Computed values

| Crystal | Space group | Case | Theory | Remark | Result |
|---|---|---|---|---|---|
| EuTaO4 | C2/c | Cl substituting for O (3-fold site), 1 in 16 | HSE06 | - | density of states within about 0.4 eV of the Fermi level 0.217 states/eV per atom; spin polarisation near the Fermi level 100 %; net spin moment of the cell 25 μB; largest spin moment on one atom 6.294 μB |
| SnMg4Te4Se | Cm, #8 | - | vdW-DF2 | doubtful: it includes the strain energy of another functional's geometry | energy of mixing from Mg4SnTe5 and Mg4SnSe5 in the Imm2 structure 4.786 meV/atom |
| AlZnY2 | Fm-3m, #225 | neutral Y monovacancy (V_Y), simulation box of 32 atoms | r2SCAN | - | density of states within about 0.4 eV of the Fermi level 0.618 states/eV per atom |
| In4Al2B2Sb5As3 | Imm2 | - | PBEsol | - | volume 26.5 Å³ per atom |
| Zr5Se4 | I4/m, #87 | (001) surface plane, 3.6 Å slab | r2SCAN | - | mean distance to the nearest neighbour 2.666 Å; distance between the film's outermost nuclei 2.732 Å; shortest distance between two atoms 2.645 Å |
| TlRbS | R3m, #160 | Na at the Rb position (Na_Rb), 1 of 12 replaced | PBEsol | - | computed widest gap near the Fermi level 1.466 eV; computed gap between filled and empty levels 1.466 eV |
| Zn2Cd3S3Se2 | Imm2, #44 | - | HSE06 | - | formation energy -0.82 eV per atom |
| Cu8Pt3 | C2/m, #12 | neutral antisite Cu on the Pt sublattice (Cu_Pt) (next to 11 Cu and 1 Pt), simulation box of 33 atoms | EV93 | - | density of states within about 0.4 eV of the Fermi level 0.343 states/eV per atom |
| AgAsS | Pnma, #62 | - | r2SCAN | - | volume 23.4 Å³ per atom |
| BiTi5Mg3O15 | P1, #1 | large pair separation | HSE06 | - | computed widest gap near the Fermi level 2.068 eV; computed gap between filled and empty levels 2.068 eV; interaction energy of the pair (negative for attraction) -0.883 eV |
| Al4AuSc5 | P4/mmm, #123 | - | r2SCAN | - | lattice constant a 3.381 Å; lattice constant c 16.86 Å; density 4.564 g/cm³; mean distance to the nearest neighbour 2.918 Å; shortest distance between two atoms 2.915 Å |
| SnY4Mg3 | R-3m, #166 | Ag at the Mg position (Ag_Mg) (next to 3 Mg, 3 Sn and 8 Y), 1 of 12 replaced | r2SCAN | - | density of states within about 0.4 eV of the Fermi level 0.721 states/eV per atom |
| IrBaO3 | C2/c, #15 | Bi at the Ba position (Bi_Ba) (10-fold site), 1 of 6 replaced | optB88-vdW | doubtful: it includes the strain energy of another functional's geometry | substitution energy 4.99 eV |
| CuSrSb | P63/mmc, #194 | Lu at the Sr position (Lu_Sr), Lu doping level: 12.5% | BLYP | - | density of states within about 0.4 eV of the Fermi level 0.339 states/eV per atom |
| Al2Mo3Ti3 | R32, #155 | (10-10) surface plane, 10.2 Å slab | HSE06 | doubtful: it includes the strain energy of another functional's geometry | surface energy 2.37 J/m² |
| Cd5ZnTe6 | I222 | - | r2SCAN | - | computed widest gap near the Fermi level 0.734 eV; computed gap between filled and empty levels 0.734 eV |
| Pu4AsP3 | Pm-3m, #221 | - | SevenNet-0 (machine-learned potential) | - | formation energy -1.20 eV per atom |
| PtPdFe2Hf4Sb4 | I-4, #82 | - | HSE06 | - | formation energy -0.63 eV per atom |
| Al3Fe2 | I4/mmm, #139 | (001) surface plane, 14.2 Å slab | PBEsol+DMFT | - | largest lasting moment of a d shell in the paramagnet 0.277 μB; largest instantaneous moment of a d shell 1.625 μB; mass enhancement of the quasiparticles 1.413 |
| ZnIr4Fe | P4/mmm, #123 | (101) surface plane, 10.5 Å slab | PBEsol | not the ground state | density of states within about 0.2 eV of the Fermi level 1.061 states/eV per atom; spin polarisation near the Fermi level 4.58 %; largest spin moment on one atom 2.394 μB |
| InCuAg4 | Cm, #8 | neutral In monovacancy (V_In) (13-fold site), 36 atoms per supercell, pure elements as reference | HSE06 | doubtful: it includes the strain energy of another functional's geometry | formation energy 0.89 eV |
| HfBaS3 | Cmmm, #65 | vanadium at the Hf position, 1 of 6 replaced | LDA | - | net spin moment of the cell 1 μB; largest spin moment on one atom 1.047 μB |
| WHfN | P3m1, #156 | - | r2SCAN | - | lattice constant a 3.123 Å; lattice constant c 4.825 Å; density 15.33 g/cm³; mean distance to the nearest neighbour 2.166 Å; shortest distance between two atoms 2.145 Å |
| Ta3HfC4 | Cmmm, #65 | - | PBEsol | - | density of states within about 0.4 eV of the Fermi level 0.287 states/eV per atom |